r2SCAN+rVV10 predicts that wurtzite AlN alloyed with Lu at 41.7% of the cation sites (stress-free, one quasi-random Al28Lu20N48 cell) has an ECN of Al of 3.9, a mean bond distance of Al to its bonded neighbours of 1.924 Å, an ECN of Lu of 4.0, a mean bond distance of Lu to its bonded neighbours of 2.168 Å, an ECN of N of 3.6 and a mean bond distance of N to its bonded neighbours of 1.987 Å.